DFT results

crystal, space group, case, method, remark, result, experimental value
Ru3Te2, R32, -, GGA-PBEsol, -, electronic density of states near the Fermi level (within about 0.2 eV) 1.301 states/eV per atom, -
Zr5NiZn4, P4/mmm, -, GGA-PBEsol, "doubtful: the average over energy may be far from the value at the Fermi level itself, and can even change the other way", electronic density of states near the Fermi level (within about 0.2 eV) 0.740 states/eV per atom, -
Cs2NaZnF6, Fm-3m, +1% biaxial strain in the (111) plane, GGA-PBEsol, "doubtful: the average over energy may be far from the value at the Fermi level itself, and can even change the other way", electronic density of states near the Fermi level (within about 0.2 eV) 0.958 states/eV per atom, -
TiNi6Ga, P4/mmm, +3.6% shear strain between [100] and [001], HLE17, -, electronic density of states near the Fermi level (within about 0.2 eV) 0.564 states/eV per atom, -
Cd2IrO4, P2/m, on the lattice of Mn2IrO4, vdW-DF-cx, -, electronic density of states near the Fermi level (within about 0.2 eV) 0.682 states/eV per atom; maximum spin magnetic moment on a single atom 0.000 μB, -
FeIr3, P6_3/mmc, -, LDA (VWN), not the ground state, electronic density of states near the Fermi level (within about 0.2 eV) 1.398 states/eV per atom; electron spin polarization in an energy window around EF 33.53 %; maximum spin magnetic moment on a single atom 2.041 μB, -
TaSnSe2, P63/mmc, -, rev-vdW-DF2, -, electronic density of states near the Fermi level (within about 0.2 eV) 0.398 states/eV per atom, -
Ni2PdCuIn2, P-6m2, -, TM, -, electronic density of states near the Fermi level (within about 0.2 eV) 0.492 states/eV per atom, -
SmIr3B, Pm-3m, -, TM, "doubtful: the run may have ended in a false, metastable or unconverged electronic or spin state", electronic density of states near the Fermi level (within about 0.2 eV) 2.078 states/eV per atom; electron spin polarization in an energy window around EF 75.54 %; maximum spin magnetic moment on a single atom 5.097 μB, -
ordered Cd0.8Hg0.2O, C2/m, +1.2% biaxial strain in the (001) plane, r²SCAN, "doubtful: the average over energy may be far from the value at the Fermi level itself, and can even change the other way", electronic density of states near the Fermi level (within about 0.2 eV) 0.221 states/eV per atom, -
UAsSe, P4/nmm, -, optB86b-vdW, -, electronic density of states near the Fermi level (within about 0.2 eV) 1.925 states/eV per atom; electron spin polarization in an energy window around EF 86.53 %; maximum spin magnetic moment on a single atom 2.237 μB, "ordered moment 1.36 μB (for U, neutron diffraction)"
CuFeBi, P4/nmm, -, rVV10, -, electronic density of states near the Fermi level (within about 0.2 eV) 0.424 states/eV per atom; electron spin polarization in an energy window around EF -9.15 %; Voigt–Reuss–Hill shear modulus 30.45 GPa; VRH-averaged elastic modulus E 79.68 GPa; C11 118.4 GPa; C12 68.51 GPa, -
Ca2Ir4InGe3, P-4m2, -, HSE06, -, electronic density of states near the Fermi level (within about 0.2 eV) 0.329 states/eV per atom, -
VPd3, Pm-3m, +1.5% uniaxial strain along [001], LDA, -, electronic density of states near the Fermi level (within about 0.2 eV) 1.199 states/eV per atom; electron spin polarization in an energy window around EF 89.65 %; maximum spin magnetic moment on a single atom 1.225 μB, -
Ge3S4Te2, P3m1, +1% biaxial strain in the (0001) plane, r²SCAN+D3(BJ), -, electronic density of states near the Fermi level (within about 0.2 eV) 0.503 states/eV per atom; total energy per atom referenced to zero strain 2.289 meV/atom, -
β-tungsten, -, -, r²SCAN, -, electronic density of states near the Fermi level (within about 0.2 eV) 0.330 states/eV per atom, -